We ran r2SCAN meta-GGA on YV7O19 (P6_3mc) and found that its density is 2.28 g/cc, its energy relative to competing phases is 49 meV atom⁻¹ and its crystal binding energy relative to isolated atoms is 5.97 eV atom⁻¹. We ran r2SCAN meta-GGA on VSbO5 (C2/c) and found that its magnetic moment per atom is 0.00 μ_B/atom.